Simulation summary

At the PBEsol level, Pd₅Al in #12 (lattice fixed to that of Pd₅Sn) shows a near-Fermi-level density of states (DOS, window half-width ≈ 0.2 eV) of 0.889 states/eV per atom.
According to r2SCAN, Ba₂SrMgAg₂ in #139 has a V/N of 34.9 Å³/atom.